Computed values

Formula  Space group  Case  Functional  Density of states within about 0.2 eV of the Fermi energy [states/eV per atom]
yttrium nickel borocarbide (YNi2B2C)  I4/mmm, #139  (100) biaxial strain, ε = +2.4%  DFT-LDA  0.527